Computed values

amorphous In-Ga-Zn oxide (In:Ga:Zn = 3:1:1), In atom (bonded to 5 O; 3.30 Å from the defect) at an O vacancy holding two H (charge +2; as one H on metal and a hydroxyl; the missing O was bonded to 2 In and 2 Zn; nearest metals In at 2.0 Å, Zn at 2.2 Å, In at 2.4 Å, Zn at 2.7 Å and Zn at 3.1 Å) | HSE06 on r2SCAN geometries (remark: such values missed their lab check, which had only other elements; a learned potential made the glass) | ¹¹⁵In C_Q: -298 MHz
low-density a-InGaZnO4 (ρ = 5.53 g/cm³), Zn atom (neighbours O at 1.96, 1.99, 2.02 and 2.04 Å; nearest metal In at 2.99 Å; 2.67 Å from the defect) at interstitial H (charge +1; as a hydroxyl; nearest metals Zn at 2.4 Å, Zn at 2.5 Å, Zn at 2.7 Å, In at 3.1 Å and Ga at 3.4 Å) | LAK ΔSCF on r2SCAN geometries (remark: not checked against measurements; a learned potential made the glass; includes a lasting rearrangement of the glass; without the cell's charged background, about 0.2 eV higher per unit of positive charge) | zinc 2p core-level binding energy minus its mean value in the film without defects: 0.14 eV
the reaction Ir(EtCp)(chd)* → Ir(cyclo[C(CHCH3)CHCHCHCH])(chd)* + H* on Ir(211) precovered with 7.7 O per nm², 1.82 nm² cell, chd: 1,3-cyclohexadiene | harmonic transition-state theory on optB88-vdW//rev-vdW-DF2 (remark: the same calculation in rev-vdW-DF2 missed its lab check on clean surfaces' barriers; DFT didn't follow the whole path; may be too fast, as any rise to the separated fragments isn't counted) | log10 of the rate constant of the forward reaction in s⁻¹ at 200 °C: 0.7 | log10 of the rate constant of the forward reaction in s⁻¹ at 300 °C: 2.4 | log10 of the rate constant of the forward reaction in s⁻¹ at 400 °C: 3.5 | log10(sr) at 300 °C, with sr the reactive sticking coefficient without blocking by the layer: 0.0
OH-terminated amorphous Al2O3 (7.2 OH nm⁻²), reaction O-H* + Ru(tmm)(CO)3 → O-Ru(CO)3(tmm·H)* (Ru(tmm)(CO)3 = tricarbonyl(trimethylenemethane)ruthenium) at a full inhibitor layer of butylphosphonic acid (bound by BuPO3H2 + OH* → PC4H10O3* + H2O; 5.4 per nm²), less one molecule per cell,, 1.11 nm² cell, gas at 10 Pa | transition-state theory on HSE06-D3(BJ)//r2SCAN+rVV10 (remark: not checked against measurements; from a constrained structure, not a true saddle; one patch of a glass that a learned potential made; the reference layer relaxed to a lower form; the slab has a lower form; with estimated vibrations) | log10[k(250 °C)/s⁻¹] for the adsorbed precursor state reacting: -57.7
adsorbed Ru cluster of size n = 6 on Mo(110), lowest form found, unreacted with the surface | r2SCAN+rVV10 (remark: this method missed its lab check) | Eb/n relative to isolated adatoms (positive = attractive): 0.08 eV | energy to remove one atom from the cluster as an isolated adatom: 0.04 eV | energy per atom relative to the bulk metal: 0.38 eV | Eb/n relative to isolated gas-phase atoms (positive = bound): 6.29 eV | energy to split into supported clusters of 4 and 2 atoms: 0.18 eV | energy to split into supported clusters of 3 and 3 atoms: 0.15 eV
gas-phase dissociative electron attachment e⁻ + HfMe → Hf + CH3⁻ | B2GP-PLYP-D3(BJ)//ωB97X-D3(BJ) (remark: not checked against measurements; an atom's spin-orbit lowering may be too small) | thermochemical threshold at 0 K: 2.98 eV
reaction Ti(CH3)2Cp2* → Ti(CH3)Cp2* + CH3* on Al-terminated Al3Ti(110) | rev-vdW-DF2 (remark: this method puts whole depositions too far uphill) | energy change of the surface reaction, each species adsorbed on its own: -0.39 eV
gaseous Ga(OEt), name: ethoxogallium | binary-encounter-Bethe (BEB) theory on Hartree-Fock orbitals with an ωB97M-V threshold (remark: not checked against measurements) | ⟨σ_ion v⟩ for Maxwellian electrons at kT_e = 2 eV: 3e-16 m³/s | ⟨σ_ion v⟩ for Maxwellian electrons at kT_e = 3 eV: 2.2e-15 m³/s | ⟨σ_ion v⟩ for Maxwellian electrons at kT_e = 5 eV: 1.3e-14 m³/s | ⟨σ_ion v⟩ for Maxwellian electrons at kT_e = 10 eV: 6.8e-14 m³/s
gas-phase ion-pair formation e⁻ + Nb(NtBu)(OH)3 → Nb(OH)3⁻ + NtBu⁺ (rearranged) + e⁻ | r2SCAN-D4//ωB97X-D3(BJ) (remark: not checked against measurements) | thermochemical threshold at 0 K: 11.20 eV
intermediate in the addition WOF4(g) + BH3(g) → WH(BH2O)F4(g), singlet, with both the old and the new bonds | PBE0-D3(BJ)//ωB97X-D3(BJ) (remark: not checked against measurements) | ΔH_298 with respect to the isolated reactants: -55.0 kJ/mol
gadolinium-doped ZrO2 in the polar Pca2_1 phase, Gd on 6.25% of cation sites with compensating V_O on 1.56% of O sites, (001) film at 0% biaxial strain, one quasi-random Zr30Gd2O63 cell | r2SCAN+rVV10 | crystal volume per cation-sublattice site: 34.40 Å3 | mean displacement of the anions along the polar axis from the cubic fluorite positions: 0.260 Å | mean biaxial stress (tension positive): 0.0 GPa
amorphous indium-zinc oxide (1:3 In:Zn), Zn atom (bonded to 4 O at 1.89 to 2.11 Å), defect-free, quenched sample 2 | LAK on r2SCAN geometries (remark: such values missed their lab check; a learned potential made the glass) | electric quadrupole interaction constant C_Q(⁶⁷Zn): 27.9 MHz
interstitial H at the (211) twin boundary in θ-CuAl2, 2.71 solute atoms per nm² | r2SCAN + Landauer transport (remark: this method missed its lab check on pure metals' clean boundaries; may include another fault beside the boundary; may not be converged) | additional specific resistance due to the solute: 0.088 fΩ m² | RA product: 1.00 fΩ m² | average electron reflection coefficient: 48.8 % | area-normalized Landauer conductance: 0.4872 ×10¹⁵ S/m²
CHNC(CH3)NC adsorbed on Co/Si-terminated CoSi(100) | rev-vdW-DF2 | net adsorbate charge (Bader partitioning of the electron density): -1.08 e | adsorption-induced work function shift Δφ for a surface area of 1.17 nm² per adsorbate: -0.62 eV | highest adsorbate normal-mode frequency (harmonic approximation): 3059 cm^-1
gaseous Rh(acac), name: (acetylacetonato)rhodium | binary-encounter-Bethe (BEB) theory on Hartree-Fock orbitals with an ωB97M-V threshold (remark: not checked against measurements; Hartree-Fock's electronic state may differ from DFT's; a ground state's spin is unsure; spin-contaminated) | total electron impact ionisation cross-section at 8 eV: 0.202 Å² | total electron impact ionisation cross-section at 10 eV: 0.779 Å² | total electron impact ionisation cross-section at 12 eV: 1.81 Å² | total electron impact ionisation cross-section at 15 eV: 3.63 Å² | total electron impact ionisation cross-section at 20 eV: 7.63 Å² | total electron impact ionisation cross-section at 30 eV: 13.7 Å²
borophosphosilicate glass with three B and two P to 14 Si (modelled as Si28B6P4O75), one triplet O2 molecule, at one cell's lowest site, centred 2.84 Å from the nearest atom of the undisturbed glass, closest contact O to O 2.89 Å | r2SCAN+rVV10 (remark: not checked against measurements; the glass is a bond-switching model; the search can miss sites where the gas takes an electron or reacts) | incorporation energy E_inc (free-gas reference, negative means bound): -0.30 eV | ZPE correction to E_sol: 0.03 eV